r²SCAN predicts that a statistically disordered mixed crystal of LiNb₀.₇₅Ta₀.₂₅O₃ [R3c] has an atomic volume of 11 Å³/atom. r2SCAN+rVV10 with HSE06 band edges predicts that N on O's site in Bi2O2Se [C2/c] (remark: further charges may be stable) has a photoluminescence linewidth at 300 K for recombination of a conduction-band electron with the defect in charge state 0 of 0.39 eV. r2SCAN with HSE06 band edges predicts that a Bi interstitial in Bi₂Te₂O₅(TeO₃)₂ [P2₁/c] (remark: further charges may be stable) has a number of unpaired electrons (q = +5) of 0.00, a number of unpaired electrons (q = +4) of 1, a number of unpaired electrons (q = +3) of 0.00, a number of unpaired electrons (q = +1) of 0.00, a number of unpaired electrons (q = -1) of 0.00 and a number of unpaired electrons (q = -2) of 1. r²SCAN gives molybdenum disilicide(001) [Pnma] (Mo termination above Si) an electron work function of 3.7 eV. Experimentally, MoSi2 (I4/mmm) has a work function of 4.73 eV.